First-principles data

## bilayer of H-WSeTe (Te-W-Se from the bottom) on H-WSeTe (Se-W-Te from the bottom) in AbA AcA stacking, stacking order: bottom → top, anions: uppercase
HSE06-D3(BJ) on r2SCAN+rVV10 geometries results
remark: not checked against measurements; sensitive to the layer spacing, which this method didn't relax
energy relative to AbA BaB stacking: 187.29 meV per unit cell

## bilayer of H-WSTe (S-W-Te from the bottom) on H-WSTe (Te-W-S from the bottom) with its upper layer shifted 5/12 of the cell's long diagonal from AbA AcA stacking, sites lettered from the bottom, anions in capitals, AbA BaB is at 1/3
r2SCAN+rVV10 results
remark: not checked against measurements
energy relative to AbA BaB stacking: 8.09 meV per unit cell
interlayer spacing between the facing atomic planes: 3.136 Å

## bilayer of H-MoSTe (Te-Mo-S from the bottom) on H-MoSTe (S-Mo-Te from the bottom) with its upper layer shifted 1/6 of the cell's long diagonal from AbA AcA stacking, sites lettered from the bottom, anions in capitals, AbA BaB is at 1/3
r2SCAN+rVV10 results
remark: not checked against measurements
energy relative to AbA BaB stacking: 50.27 meV per unit cell
interlayer spacing between the facing atomic planes: 4.002 Å